| compound | symmetry | case | method | remark | ionization potential [eV] |
|---|---|---|---|---|---|
| GeI2 | P63mc | freestanding sheet, 1-layer slab | DFT (LDA) | - | 5.85 |
| iridium bismuth oxide Ir2BiO6 | P-31m | (11-20) slab, 5.3-Å-thick slab | DFT-HSE06 | not the ground state | 6.18 |
| Al2CS | I-42d | (110) slab, 7.1-Å-thick slab | DFT-PBEsol | - | 5.28 |
| RbSbO2 | C2/c | (001) surface, 4.7 Å film | DFT-HSE06 | - | 5.05 |